Simulation summary

a Si dangling bond (backed by two Si and one O) near the interface of Al2O3 on Si(001) (0.6 Å into the Si from interface 1, the upper (001) face of Si against Al2O3, total charge 0, reaction: among the atoms of Si-H + HCl, a step that breaks Si-H and O-H and forms Si-Cl, Al-O and H-H) was studied in r2SCAN (remark: one path at one site in one model; a more direct path may be much lower; the products have a lower arrangement; not checked against measurements), where its reverse barrier equals 0.64 eV.
V_O near the interface of amorphous HfO2 deposited on monolayer WS2 (3.2 Å into the amorphous HfO2 from interface 1, total charge 0, reaction: among the atoms of the O vacancy + H2, a step that breaks Hf-H and forms Hf-H) was studied in r2SCAN+rVV10 (remark: one path at one site in one model; a more direct path may be much lower; a doubtful saddle; no saddle lies above both ends; not checked against measurements), where its reverse barrier equals 1.38 eV.
Within rev-vdW-DF2//r2SCAN+rVV10, the ligand transfer F* + Ga(NMe2)3 → NMe2* + GaF(NMe2)2, which hands NMe2 to a top In atom (originally bonded to 3 O and 3 F) on fluorinated bixbyite In2O3(111) with 3.4 F/nm² (1.78 nm² supercell) (remark: r2SCAN+rVV10 missed its lab check on barriers; a higher saddle may lie on the way; its electronic state is in doubt) is found to have a reverse barrier from the adsorbed products of 0.43 eV.
Within rev-vdW-DF2//r2SCAN+rVV10, the etch step (*Ge)2(*SiCl)GeCl → (*Ge)2GeCl2 + *Si (Cl moving from its neighbour; once the site has reacted with 1 Cl2) on bare Si0.5Ge0.5(100), with buckled dimers (p(2×2)) (1.22 nm² cell) (remark: r2SCAN+rVV10 missed its lab check on barriers; one random arrangement of the alloy; other bonds change too; the product isn't quite the equation's) is found to have a reverse barrier of 1.48 eV.